At the HSE06 level, F6 Mn2 Pb1 in P-31m, trigonal (remark: doubtful: two programs disagree under PBEsol) shows a computed electronic band gap of 4.6 eV.